DFT results

Cd31MoO16Te16 (C2, No. 5) / hybrid DFT (HSE06) / calculated band gap: 0.00 eV
Tm2SnTe (I41/amd) / DFT (r2SCAN) (remark: 4f levels left out) / calculated band gap: 0.00 eV
Sr4SiN4 (P-1, No. 2) / hybrid DFT (HSE06) / calculated band gap: 2.02 eV
SbSe2 (C2/m, No. 12) / hybrid DFT (HSE06) / calculated band gap: 1.19 eV
Sr16YSc31O64 (Cm, No. 8) / hybrid DFT (HSE06) / calculated band gap: 4.47 eV
Ag4AlF7 (C2/m, No. 12) / hybrid DFT (HSE06) / calculated band gap: 2.35 eV
In31IrTe16Se32 (Cm, No. 8) / r2SCAN+rVV10 / calculated band gap: 1.03 eV
FeTiTe (F-43m, No. 216) / hybrid DFT (HSE06) / calculated band gap: 2.03 eV